Cu3O4 (Fm-3m), spin-restricted
functional: r²SCAN
formation energy: -0.5 eV per atom

YAc3Te6 (P21/m)
functional: r2SCAN+rVV10
formation energy: -1.9 eV per atom